DFT results

According to ωB97M-V//ωB97X-D3(BJ), the product complex of the gas-phase silylation YCp3 + SiH4 → Y(SiH3)Cp2 + CpH (2S+1 = 1) (remark: not checked against measurements) has a 298 K enthalpy referenced to the isolated reactants of 102.3 kJ mol⁻¹.